{"compound": "bare CoSi2(111) slab whose topmost trilayer is Si–Co–Si", "system": "I atom (bonded to Si and Co of the surface; one of 2 alike) of reacted SiI4 (split into I2Si (on Co and Si) and 2 × I (on Co and Si)), 0.91 nm⁻² coverage", "method": "r2SCAN on r2SCAN+rVV10 geometries", "remark": "other products may be lower", "Q_Bader of I (ground state) [e]": -0.33, "Bader charge on I in the core-hole state, including the charge of the hole [e]": 0.04, "adsorbate Bader electron gain in the core-hole state (overstates charge transfer)": 0.74}